AgAuCl4Cs2F2 in Fmmm
functional: HSE06
remark: doubtful: two programs disagree under PBEsol
theoretical band gap: 2.3 eV